When the Hf-Ni compound Hf₃Ni (space group Pm-3n, no. 223) is calculated with r²SCAN, the states at Fermi level with spin-orbit coupling is 1.26 per eV per atom and the cohesive energy with spin-orbit coupling is 5.66 eV/atom.
When the Mg-Ag-Au-In compound Mg₅AgAu₂In₂ (space group P4/mbm, no. 127) is calculated with r²SCAN, the states at Fermi level with spin-orbit coupling is 0.32 per eV per atom.